First-principles data

1. tetragonal Sc₂AuSi₂ (scandium gold silicide) in P4/mbm: r²SCAN electrons per atom (filled shells, Sc 3d) 2.0, band centre from the Fermi level (filled shells, Sc 3d) -1.98 eV, electrons per atom (filled shells, Au 5d) 9.5, band centre from the Fermi level (filled shells, Au 5d) -5.56 eV, electrons per atom (filled shells, Si 3p) 3.2, band centre from the Fermi level (filled shells, Si 3p) -3.57 eV
2. monoclinic Pt₃GaSi₂ (platinum gallium silicide) in P2₁/m: r²SCAN electrons per atom (filled shells, Si 3p) 2.7, band centre from the Fermi level (filled shells, Si 3p) -4.84 eV
3. orthorhombic Pd₅Au₆Bi intermetallic in Immm: r²SCAN electrons per atom (filled shells, Bi 6p) 3.1, band centre from the Fermi level (filled shells, Bi 6p) -4.45 eV
4. AgCuRe2O8 in C2/m: r2SCAN+rVV10 electrons per atom (filled shells, Ag 4d) 9.8, band centre from the valence band top (filled shells, Ag 4d) -3.74 eV, electrons per atom (filled shells, Cu 3d) 9.6, band centre from the valence band top (filled shells, Cu 3d) -1.00 eV, electrons per atom (filled shells, Re 5d) 3.9, band centre from the valence band top (filled shells, Re 5d) -7.26 eV
5. monoclinic C₈H₁₂Cl₂N₆O₄ in C2/c: r2SCAN+rVV10 electrons per atom (filled shells, N 2p) 4.2, band centre from the valence band top (filled shells, N 2p) -6.22 eV, electrons per atom (filled shells, Cl 3p) 5.1, band centre from the valence band top (filled shells, Cl 3p) -3.87 eV
6. rhombohedral La₆CoIr₂Au intermetallic in R3: r²SCAN electrons per atom (filled shells, Ir 5d) 8.0, band centre from the Fermi level (filled shells, Ir 5d) -2.74 eV, electrons per atom (filled shells, Au 5d) 9.5, band centre from the Fermi level (filled shells, Au 5d) -5.24 eV
7. monoclinic Li₃Ce₂AgS₆ (lithium cerium silver sulfide) in C2/m: r²SCAN electrons per atom (filled shells, Ag 4d) 9.8, band centre from the valence band top (filled shells, Ag 4d) -3.36 eV, electrons per atom (filled shells, Ce 5d) 2.2, electrons per atom (filled shells, Ce 4f) 1.0, band centre from the valence band top (filled shells, Ce 4f) -1.50 eV, electrons per atom (filled shells, S 3p) 4.7
8. monoclinic C₈H₁₄O₁₀ in P2₁/c: r2SCAN+rVV10 electrons per atom (filled shells, C 2p) 2.4, band centre from the valence band top (filled shells, C 2p) -4.74 eV, electrons per atom (filled shells, H 1s) 0.5, band centre from the valence band top (filled shells, H 1s) -5.58 eV, electrons per atom (filled shells, O 2p) 4.7, band centre from the valence band top (filled shells, O 2p) -3.36 eV